| Formula | Space group | Case | Theory | Remark | Result |
|---|---|---|---|---|---|
| NbWPd8 | P4/m | - | DFT-PBEsol | - | average volume per atom 14.7 Å^3/atom |
| Zr2TiS3Se3 | R3, #146 | - | HSE06+D3 | - | average volume per atom 23.3 Å^3/atom |
| CaMg2Au2 | I4/mmm, #139 | cell parameters taken from BaMg2Au2 | DFT-PBEsol | - | average nearest-neighbor distance 2.923 Å; mean Ca-site bond distance (CN = 16) 3.625 Å |
| Fe3SnTe2 | P6_3/mmc, #194 | - | rVV10 | - | average volume per atom 21.6 Å^3/atom |
| Mg2Al | P2_1/m, #11 | - | SevenNet-l3i5 (machine-learned potential) | - | Debye temperature from elastic wave velocities 256.8 K |
| VSnTiS6 | Cm | - | rev-vdW-DF2 | doubtful | DOS within ~0.2 eV of EF 0.431 states/eV per atom |
| Cd2Pb3S3Se2 | Imm2, #44 | - | DFT-PBEsol | - | electron effective mass m* 0.70 m₀ |
| HfPtS2Se2 | Cm, #8 | cell parameters taken from HfSnS2Se2 | optB88-vdW | - | calculated Eg^dir 0.670 eV |
| C8H6N2S6 | P2_1/c, #14 | under 1 GPa pressure | HSE06+D3 | - | calculated Eg^dir 1.320 eV |
| C3H12InN | R3m, #160 | - | HSE06+BSE | - | binding energy of the first direct exciton 1.901 eV; energy of the lowest optically active exciton 4.304 eV; n(589 nm) with excitonic effects 1.751 |
| CoPt4Ni2Cu | P4mm, #99 | - | DFT-HSE06 | doubtful | average volume per atom 13.7 Å^3/atom |
| KMnF3 | I4/mcm | -3% uniaxial strain along [001] | DFT-PBEsol | not the ground state | net magnetic moment μ 1.00 Bohr magnetons per atom |